Simulation summary

According to r2SCAN+rVV10, the (10-10) facet of ordered Mg0.5Zn0.5Se (space group No. 166) (slab thickness = 7.7 Å) (remark: doubtful: it includes the strain energy of another functional's geometry) has a specific surface energy of 0.8 J/m^2.

According to TPSS, the (0 0 1) facet of monoclinic HfO2 (space group No. 14) (slab thickness = 7.8 Å) has a VBM depth below vacuum of 7.2 eV.

According to revPBE, a Pt_Ir center in Ir1 Mo3 (space group No. 223) (25% Pt doping) has a density of states within about 0.4 eV of the Fermi energy of 1.085 states/eV per atom.

At the PBE level, As6 Bi5 Sb1 (space group No. 8) shows an average distance from Sb to its 6 nearest neighbors of 3.145 Å and an average distance from Bi to its 6 nearest neighbors of 3.193 Å.

At the PBEsol+D3(BJ) level, a (100) film of Ga2O3 (about 12 Å thick) shows an EA of 4.9 eV.

At the PBE+D3(BJ) level, the (11-20) facet of ordered CdS0.5Se0.5 (space group No. 156) (slab thickness = 6.3 Å) shows an EA of 4.0 eV.

At the rSCAN level, Al1 Ba1 Nb1 O6 Sr1 (space group No. 139) (remark: doubtful: it includes the strain energy of another functional's geometry) shows an energy relative to the composition-weighted average of Sr2AlNbO6 and Ba2AlNbO6 in their P4/mmm forms of 6.203 meV atom⁻¹.

At the r2SCAN level, the (1 1 0) facet of Ge1 Si1 Ti1 (space group No. 22) (slab thickness = 4.2 Å) (remark: doubtful) shows a work function Φ of 3.8 eV.

According to r2SCAN, SnHf2SiO8 (space group Pmmm) has a Hill-averaged shear modulus G_H of 108.8 GPa, an aggregate Young's modulus Y (VRH) of 283.7 GPa, a Voigt-Reuss-Hill Poisson ratio ν_VRH of 0.303, a longitudinal sound velocity v_l (polycrystalline) of 7.049 km s⁻¹, a S-wave velocity of the polycrystalline material of 3.746 km s⁻¹ and a Debye temperature from elastic constants of 555.8 K.

At the HSE06@PBE level, the (1 1 0) facet of Ga2 In1 P3 (space group No. 36) (slab thickness = 3.9 Å) shows a theoretical direct gap E_g,dir of 3.090 eV.

According to PBE+D3(BJ), a neutral Ga_Te center in Ga1 In3 Se3 Te1 (space group No. 156) (cell size N_atoms = 32) has an avg. 1NN radial relaxation around the defect (+ outward, − inward) of -0.346 Å and a largest displacement of a host atom of 0.358 Å.

At the PBE level, Ge2 O8 Si1 Sn1 (space group No. 47) shows an E_f of -1.6 eV per atom.

At the PBE level, ordered Ba0.8Sr0.2 (space group No. 87) shows a lowest zone-center optical phonon frequency (negative if imaginary) of 62.01 1/cm.

At the AM05 level, Co3 Ga1 Hf1 Ta1 (space group No. 187) shows an E_f of -0.4 eV per atom.

At the PET-OMat-S (machine-learned potential) level, an In_Ti center in Ba1 O6 Sr1 Ti2 (space group No. 38) (1 out of 6) shows a substitution energy E_sub of 6.4 eV.

At the PBE+D3(BJ) level, a Te_Se center in trigonal Se (3.7% Te doping) shows a cell length a of 4.066 Å, a unit cell dimension c of 5.159 Å, a mean dopant–neighbour distance over the 2 closest atoms of 2.623 Å and a volume change per atom of 1.464 %.

At the MACE-MPA-0 (machine-learned potential) level, a neutral Zn_Si center in ilmenite-type ZnSiO3 (space group No. 148) (40-atom host supercell, chemical potentials taken from the elemental phases) shows a ΔE_f of 6.3 eV.

At the LDA level, BiSbSeTe2 (space group R3m) (remark: doubtful: the gap is so narrow that the bands may be crossed or inverted) shows a theoretical band gap of 0.1 eV.

At the r2SCAN level, the (1 1 1) facet of diamond (C) (slab thickness 10.3 Å, H-passivated) shows a film thickness t between the outermost non-hydrogen atom centers of 8.704 Å and a closest contact distance among atoms other than hydrogen of 1.534 Å.

According to PBEsol, a neutral V_Y center in Ag1 O2 Y1 (space group No. 194) (32-atom host supercell, chemical potentials taken from the elemental phases) has a ΔE_f of 12.8 eV.

At the LDA level, an As_Sb center in Al2 Ga2 P3 Sb1 (space group No. 160) (1 out of 4) shows a substitution energy E_sub of -1.1 eV.

According to PBEsol, Hf1 N3 Ti2 (space group No. 71) has an E_f of -1.9 eV per atom.

According to PBEsol, the (0 0 1) facet of CrB-type NiB (slab thickness = 10.4 Å) has a mean nearest-neighbor separation of 1.929 Å, a height difference between the highest and lowest nuclei in the film of 8.827 Å and a minimum interatomic distance of 1.787 Å.

At the vdW-DF-cx level, a neutral V_O center in monoclinic NaOH (24-atom host supercell, chemical potentials taken from the elemental phases) (remark: doubtful: it includes the strain energy of another functional's geometry) shows a ΔE_f of 3.7 eV.

At the PBE level, a (110) thin film of W (roughly 11 Å in thickness, outermost W sites occupied by Nb) shows a density of states within about 0.2 eV of the Fermi energy of 0.674 states/eV per atom.

According to HSE06@PBE, the (0 0 1) facet of I1 In1 (space group No. 63) (slab thickness = 4.7 Å) has a VBM depth below vacuum of 5.7 eV.

According to PBEsol, Suzuki-type Na6MnCl8 has a Voigt-Reuss-Hill Poisson ratio ν_VRH of 0.255, a longitudinal sound velocity v_l (polycrystalline) of 4.175 km s⁻¹, a S-wave velocity of the polycrystalline material of 2.394 km s⁻¹ and a Debye temperature from elastic constants of 278.1 K.

At the r2SCAN+D4 level, a neutral Al_i center in Al1 In2 Sb3 (space group No. 156) (cell size N_atoms = 24) shows a theoretical largest eigenvalue gap in the neighborhood of the Fermi level of 0.303 eV and a theoretical energy gap between occupied and unoccupied states of 0.000 eV.

At the PET-OMAD-S (machine-learned potential) level, ordered W0.5Mo0.5N (space group No. 156) shows an elastic constant C44 of 56.57 GPa.

At the PBEsol level, B2 Co1 Fe1 (space group No. 26) shows a density of states within about 0.2 eV of the Fermi energy of 0.573 states/eV per atom, a spin polarisation in the vicinity of the Fermi level of -65.04 % and a largest local magnetic moment (spin contribution) of 0.998 Bohr magnetons.

According to PBE, a neutral H_i center in N2 Ta1 W1 (space group No. 25) (cell size N_atoms = 24) has a density of states within about 0.4 eV of the Fermi energy of 0.402 states/eV per atom.

According to PBEsol, the (11-20) facet of A-type Y2O3 (slab thickness = 7.3 Å) has a VBM depth below vacuum of 4.4 eV.